First-principles data

compound, space group, functional, result
Pb6BiSb2I3, C2/m, r2SCAN+rVV10, "electrons per atom (filled shells, Pb 6s) 1.9; band centre from the Fermi level (filled shells, Pb 6s) -8.63 eV; electrons per atom (filled shells, Pb 6p) 1.8; electrons per atom (filled shells, Bi 6s) 1.7; band centre from the Fermi level (filled shells, Bi 6s) -11.11 eV; electrons per atom (filled shells, Bi 6p) 3.5"
Tb2Fe17C3, R-3m, DFT-r2SCAN, "electrons per atom (filled shells, Tb 5d) 2.4; band centre from the Fermi level (filled shells, Tb 5d) -2.81 eV; electrons per atom (filled shells, Fe 3d) 6.7; band centre from the Fermi level (filled shells, Fe 3d) -2.63 eV; electrons per atom (filled shells, C 2p) 3.4; band centre from the Fermi level (filled shells, C 2p) -4.50 eV"
Ag4SnTe5, I4/m, r2SCAN+rVV10, "electrons per atom (filled shells, Ag 4d) 9.8; band centre from the Fermi level (filled shells, Ag 4d) -4.46 eV; electrons per atom (filled shells, Sn 5s) 1.6; band centre from the Fermi level (filled shells, Sn 5s) -7.06 eV; electrons per atom (filled shells, Sn 5p) 2.2; electrons per atom (filled shells, Te 5s) 1.8"
YMo2Ga4, I4/mmm, DFT-r2SCAN, "electrons per atom (filled shells, Ga 4p) 2.1; band centre from the Fermi level (filled shells, Ga 4p) -3.71 eV"
Y8Sn5Sb, I-4, DFT-r2SCAN, "electrons per atom (filled shells, Y 4d) 2.0; band centre from the Fermi level (filled shells, Y 4d) -2.22 eV; electrons per atom (filled shells, Sn 5s) 1.4; band centre from the Fermi level (filled shells, Sn 5s) -7.55 eV; electrons per atom (filled shells, Sn 5p) 3.2; band centre from the Fermi level (filled shells, Sn 5p) -2.12 eV"
NiFe3Sb2(PO4)6, R3, r2SCAN+U, "electrons per atom (filled shells, Sb 5p) 1.2; band centre from the valence band top (filled shells, Sb 5p) -5.47 eV; electrons per atom (filled shells, P 3p) 1.0; band centre from the valence band top (filled shells, P 3p) -5.56 eV; electrons per atom (filled shells, O 2p) 5.1; band centre from the valence band top (filled shells, O 2p) -3.49 eV"
MgPaSbO6, P-31c, DFT-r2SCAN, "electrons per atom (filled shells, Pa 6d) 1.5; band centre from the valence band top (filled shells, Pa 6d) -3.13 eV; electrons per atom (filled shells, Pa 5f) 1.4; band centre from the valence band top (filled shells, Pa 5f) -1.76 eV; electrons per atom (filled shells, Sb 5s) 0.7; band centre from the valence band top (filled shells, Sb 5s) -7.53 eV"
KYGeS4, P21, r2SCAN+rVV10, "electrons per atom (filled shells, S 3p) 4.7; band centre from the valence band top (filled shells, S 3p) -1.81 eV"
In2GeTe4, I-42m, r2SCAN+rVV10, "electrons per atom (filled shells, Te 5s) 1.7; band centre from the Fermi level (filled shells, Te 5s) -11.75 eV; electrons per atom (filled shells, Te 5p) 4.3; band centre from the Fermi level (filled shells, Te 5p) -3.24 eV"
CaAlGe, P-6m2, DFT-r2SCAN, "electrons per atom (filled shells, Al 3p) 2.4; band centre from the Fermi level (filled shells, Al 3p) -3.59 eV; electrons per atom (filled shells, Ge 4s) 1.3; band centre from the Fermi level (filled shells, Ge 4s) -9.31 eV; electrons per atom (filled shells, Ge 4p) 3.6; band centre from the Fermi level (filled shells, Ge 4p) -3.04 eV"
LaAg6Ga2, P4/mmm, DFT-r2SCAN, "electrons per atom (filled shells, Ga 4s) 1.2; band centre from the Fermi level (filled shells, Ga 4s) -6.77 eV; electrons per atom (filled shells, Ga 4p) 2.5; band centre from the Fermi level (filled shells, Ga 4p) -2.48 eV"
KEu4F10, I4/m, DFT-r2SCAN, "electrons per atom (filled shells, K 3p) 6.0; band centre from the Fermi level (filled shells, K 3p) -14.40 eV; electrons per atom (filled shells, Eu 5d) 0.7; band centre from the Fermi level (filled shells, Eu 5d) -7.25 eV; electrons per atom (filled shells, Eu 4f) 6.7; band centre from the Fermi level (filled shells, Eu 4f) -0.46 eV"
C20H20AsF6O4S8, P-1, r2SCAN+rVV10, "electrons per atom (filled shells, As 4p) 0.9; band centre from the Fermi level (filled shells, As 4p) -9.53 eV; electrons per atom (filled shells, O 2p) 4.0; band centre from the Fermi level (filled shells, O 2p) -6.53 eV; electrons per atom (filled shells, S 3p) 3.7; band centre from the Fermi level (filled shells, S 3p) -5.50 eV"
Bi3O4F, P2/c, DFT-r2SCAN, "electrons per atom (filled shells, F 2p) 5.7; band centre from the valence band top (filled shells, F 2p) -3.65 eV"
TlHPO3, P21/c, DFT-r2SCAN, "electrons per atom (filled shells, P 3p) 1.6; band centre from the valence band top (filled shells, P 3p) -5.65 eV; electrons per atom (filled shells, O 2p) 5.0; band centre from the valence band top (filled shells, O 2p) -3.41 eV"
Zr2Ni2GaBi, I-42d, DFT-r2SCAN, "electrons per atom (filled shells, Ga 4p) 2.6; band centre from the valence band top (filled shells, Ga 4p) -1.81 eV; electrons per atom (filled shells, Bi 6s) 1.6; band centre from the valence band top (filled shells, Bi 6s) -11.63 eV; electrons per atom (filled shells, Bi 6p) 3.7; band centre from the valence band top (filled shells, Bi 6p) -3.31 eV"
AsN4S4F5, P21/m, r2SCAN+rVV10, "electrons per atom (filled shells, As 4s) 0.7; band centre from the valence band top (filled shells, As 4s) -11.31 eV; electrons per atom (filled shells, As 4p) 1.0; band centre from the valence band top (filled shells, As 4p) -7.34 eV; electrons per atom (filled shells, N 2p) 3.5; band centre from the valence band top (filled shells, N 2p) -4.00 eV"
Y2V4Zn3N3, C2/c, DFT-r2SCAN, "electrons per atom (filled shells, Y 4d) 2.2; band centre from the Fermi level (filled shells, Y 4d) -2.71 eV; electrons per atom (filled shells, V 3d) 3.8; band centre from the Fermi level (filled shells, V 3d) -2.18 eV; electrons per atom (filled shells, Zn 3d) 9.9; band centre from the Fermi level (filled shells, Zn 3d) -7.15 eV"
Rh8Al, I4/mmm, DFT-r2SCAN, "electrons per atom (filled shells, Rh 4d) 8.2; band centre from the Fermi level (filled shells, Rh 4d) -2.96 eV; electrons per atom (filled shells, Al 3p) 2.1; band centre from the Fermi level (filled shells, Al 3p) -4.00 eV"
K3LiSi4, Pnma, DFT-r2SCAN, "electrons per atom (filled shells, K 3p) 6.0; band centre from the valence band top (filled shells, K 3p) -14.57 eV; electrons per atom (filled shells, Si 3p) 3.1; band centre from the valence band top (filled shells, Si 3p) -1.78 eV"
CoSb2O6, P321, r2SCAN+U, "electrons per atom (filled shells, Co 3d) 7.2; band centre from the valence band top (filled shells, Co 3d) -2.27 eV; electrons per atom (filled shells, Sb 5s) 0.7; band centre from the valence band top (filled shells, Sb 5s) -9.32 eV; electrons per atom (filled shells, Sb 5p) 1.1; band centre from the valence band top (filled shells, Sb 5p) -5.96 eV"
La5Ru19P12, P-62m, DFT-r2SCAN, "electrons per atom (filled shells, La 5d) 2.2; band centre from the Fermi level (filled shells, La 5d) -2.87 eV; electrons per atom (filled shells, La 4f) 0.2; band centre from the Fermi level (filled shells, La 4f) -1.84 eV; electrons per atom (filled shells, Ru 4d) 7.4; band centre from the Fermi level (filled shells, Ru 4d) -2.51 eV"
Ba2SrAl2Ge2, Immm, DFT-r2SCAN, "electrons per atom (filled shells, Ge 4p) 3.8; band centre from the Fermi level (filled shells, Ge 4p) -2.00 eV"
TeF4, P212121, r2SCAN+rVV10, "electrons per atom (filled shells, Te 5s) 1.6; band centre from the valence band top (filled shells, Te 5s) -7.31 eV; electrons per atom (filled shells, Te 5p) 1.5; band centre from the valence band top (filled shells, Te 5p) -4.37 eV; electrons per atom (filled shells, F 2p) 5.6; band centre from the valence band top (filled shells, F 2p) -2.89 eV"
HfPd6Al5, Immm, DFT-r2SCAN, "electrons per atom (filled shells, Hf 5d) 2.8; band centre from the Fermi level (filled shells, Hf 5d) -3.66 eV; electrons per atom (filled shells, Pd 4d) 9.3; band centre from the Fermi level (filled shells, Pd 4d) -4.17 eV; electrons per atom (filled shells, Al 3p) 2.2; band centre from the Fermi level (filled shells, Al 3p) -4.09 eV"
Ca2Cu5Al12, R-3m, DFT-r2SCAN, "electrons per atom (filled shells, Cu 3d) 9.7; band centre from the Fermi level (filled shells, Cu 3d) -4.02 eV; electrons per atom (filled shells, Al 3p) 2.5; band centre from the Fermi level (filled shells, Al 3p) -4.10 eV"
TlMnFeCl6, P312, r2SCAN+U+rVV10, "electrons per atom (filled shells, Tl 6s) 2.0; band centre from the valence band top (filled shells, Tl 6s) -3.17 eV; electrons per atom (filled shells, Tl 6p) 0.7; electrons per atom (filled shells, Mn 3d) 5.2; band centre from the valence band top (filled shells, Mn 3d) -2.92 eV; electrons per atom (filled shells, Fe 3d) 5.8"
La6IrP2Se3, C2/m, r2SCAN+rVV10, "electrons per atom (filled shells, P 3p) 3.8; band centre from the Fermi level (filled shells, P 3p) -2.53 eV; electrons per atom (filled shells, Se 4p) 4.5; band centre from the Fermi level (filled shells, Se 4p) -3.96 eV"
La2NbN3, C2/c, DFT-r2SCAN, "electrons per atom (filled shells, La 5d) 1.5; band centre from the Fermi level (filled shells, La 5d) -3.23 eV; electrons per atom (filled shells, La 4f) 0.2; band centre from the Fermi level (filled shells, La 4f) -2.73 eV; electrons per atom (filled shells, Nb 4d) 3.2; band centre from the Fermi level (filled shells, Nb 4d) -3.90 eV"
AgZn3Al, Cm, DFT-r2SCAN, "electrons per atom (filled shells, Ag 4d) 9.8; band centre from the Fermi level (filled shells, Ag 4d) -5.73 eV; electrons per atom (filled shells, Zn 3d) 10; band centre from the Fermi level (filled shells, Zn 3d) -8.00 eV; electrons per atom (filled shells, Al 3p) 3.1; band centre from the Fermi level (filled shells, Al 3p) -4.30 eV"
In7Bi, Fm-3m, DFT-r2SCAN, "electrons per atom (filled shells, Bi 6p) 3.0; band centre from the Fermi level (filled shells, Bi 6p) -2.89 eV"
LaPdCu2, Cmcm, DFT-r2SCAN, "electrons per atom (filled shells, Cu 3d) 9.7; band centre from the Fermi level (filled shells, Cu 3d) -2.83 eV"